Calculated properties

[DFT (PBEsol)] HfTiPdZn (space group #123), 4 + 4 superlattice: mass density = 10.16 g/cm3, average nearest-neighbor distance = 2.750 Å, length of lattice vector a = 3.257 Å, unit-cell parameter c = 24.55 Å, mean separation ⟨d⟩ between titanium and its 14 closest neighbors = 2.894 Å, mean separation ⟨d⟩ between hafnium and its 14 closest neighbors = 3.008 Å
[DFT (PBEsol)] ZrIr2 (space group #227): mass density = 15.91 g/cm3, average nearest-neighbor distance = 2.748 Å, length of lattice vector a = 7.350 Å, mean separation ⟨d⟩ between zirconium and its 16 closest neighbors = 3.081 Å; vs expt.: a = 7.359 Å (C15)
[DFT (PBEsol)] Li2TaNbN2Cl2 (space group P3m1), 2 + 2 superlattice: mass density = 6.051 g/cm3, average nearest-neighbor distance = 2.226 Å, length of lattice vector a = 3.049 Å, unit-cell parameter c = 26.35 Å, mean separation ⟨d⟩ between niobium and its 6 closest neighbors = 2.355 Å, mean separation ⟨d⟩ between tantalum and its 6 closest neighbors = 2.358 Å
[DFT (PBE)] Na2BiSbS3Te (space group #8), 1 + 1 superlattice: mass density = 4.778 g/cm3, average nearest-neighbor distance = 2.825 Å, length of lattice vector a = 14.22 Å, unit cell dimension b = 4.137 Å, unit-cell parameter c = 7.190 Å, lattice angle β of the conventional cell = 99.46 °
[DFT-LDA] LuAuSn (space group #186): mass density = 12.70 g/cm3, average nearest-neighbor distance = 2.785 Å, length of lattice vector a = 4.550 Å, unit-cell parameter c = 7.160 Å, mean separation ⟨d⟩ between tin and its 10 closest neighbors = 3.011 Å
[DFT (PBE)] Sb3AlAs2P2 (space group #25), 1 + 1 superlattice: mass density = 5.167 g/cm3, average nearest-neighbor distance = 2.581 Å, length of lattice vector a = 3.984 Å, unit cell dimension b = 11.03 Å, unit-cell parameter c = 4.417 Å, mean separation ⟨d⟩ between arsenic and its 3 closest neighbors = 2.676 Å
[r2SCAN meta-GGA] CsRbCu2S4 (space group C2/m), 2 + 2 superlattice: mass density = 2.913 g/cm3, average nearest-neighbor distance = 2.506 Å, length of lattice vector a = 13.51 Å, unit cell dimension b = 6.018 Å, unit-cell parameter c = 13.29 Å, lattice angle β of the conventional cell = 90.02 °
[DFT (PBE)] Cd2ZnSeSTe (space group Pmm2), 1 + 1 superlattice: mass density = 5.160 g/cm3, average nearest-neighbor distance = 2.583 Å, length of lattice vector a = 4.284 Å, unit cell dimension b = 4.333 Å, unit-cell parameter c = 18.33 Å, mean separation ⟨d⟩ between sulfur and its 4 closest neighbors = 2.559 Å
[r2SCAN meta-GGA] ordered Al0.25In0.25Ga0.5Sb (space group #17), 2 + 2 superlattice: mass density = 6.504 g/cm3, average nearest-neighbor distance = 2.842 Å, length of lattice vector a = 7.820 Å, unit cell dimension b = 15.65 Å, unit-cell parameter c = 3.205 Å, mean separation ⟨d⟩ between indium and its 6 closest neighbors = 3.074 Å
[DFT (PBEsol)] KCuCdS2 (space group I-4m2): mass density = 4.323 g/cm3, average nearest-neighbor distance = 2.684 Å, length of lattice vector a = 3.998 Å, unit-cell parameter c = 13.42 Å, mean separation ⟨d⟩ between cadmium and its 4 closest neighbors = 2.513 Å
[DFT (PBE)] ScRu3C (space group #221): mass density = 8.832 g/cm3, average nearest-neighbor distance = 2.207 Å, length of lattice vector a = 4.076 Å, mean separation ⟨d⟩ between scandium and its 12 closest neighbors = 2.882 Å; vs expt.: a = 4.031 Å (filled Cu3Au type, slightly carbon-deficient ScRu3C1-x, in equilibrium with Ru and C)
[DFT (PBEsol)] ordered Mo0.5W0.5Si2 (space group #59), 2 + 2 superlattice: mass density = 8.120 g/cm3, average nearest-neighbor distance = 2.592 Å, length of lattice vector a = 3.200 Å, unit cell dimension b = 7.826 Å, unit-cell parameter c = 6.405 Å, mean separation ⟨d⟩ between molybdenum and its 10 closest neighbors = 2.608 Å